* Ta4NbGe3 [No. 140]: r2SCAN occupation n_4p per Ge atom 2.9, occupied Ge 4p band center relative to the Fermi level -4.08 eV
* C9H6INO [No. 14]: r2SCAN+rVV10 occupation n_2p per N atom 2.3, nitrogen 2p band centre (filled states only, valence band top at zero) -7.03 eV, occupation n_5p per I atom 4.8, iodine 5p band centre (filled states only, valence band top at zero) -1.75 eV
* BaCa3Si10O6N12 [No. 1]: r2SCAN occupation n_5p per Ba atom 6.0, barium 5p band centre (filled states only, valence band top at zero) -11.61 eV, occupation n_3p per Si atom 1.1, silicon 3p band centre (filled states only, valence band top at zero) -5.17 eV, occupation n_2p per O atom 5.3, oxygen 2p band centre (filled states only, valence band top at zero) -3.59 eV
* SrCaZr8(PO4)12 [No. 2]: r2SCAN occupation n_4d per Zr atom 1.7, zirconium 4d band centre (filled states only, valence band top at zero) -3.78 eV, occupation n_3p per P atom 1.0, phosphorus 3p band centre (filled states only, valence band top at zero) -4.91 eV, occupation n_2p per O atom 5.0, oxygen 2p band centre (filled states only, valence band top at zero) -2.59 eV